Computed values

We ran r2SCAN on Ca$_3$GeSi$_2$O$_9$ (P-1) and found that its bulk modulus is 96 GPa.
When yttrium molybdate (R-3c) is calculated with r2SCAN, the bulk modulus is 46 GPa.